Simulation summary

[r2SCAN+rVV10] bare NiAl(110), surface Al atom (bonded to 6 Ni and 4 Al, and to Co of the adsorbate; level with the adsorbate-free surface's top heavy atom) beside intact adsorbed CoCp(CO)2, coverage 1.08 per nm²: minimum Al–Ni bond length = 2.46 angstrom, maximum Al–Ni bond length = 2.55 angstrom, smallest bond length d(Al–Al) = 2.86 angstrom, maximum Al–Al bond length = 2.92 angstrom, interatomic distance of the Al-Co bond (substrate to adsorbate) = 2.48 angstrom